* B2 MnV (110) surface, 4.0 Å thick: LDA (VWN) (remark: doubtful: it includes the strain energy of another functional's geometry) surface formation energy 3.43 J/m²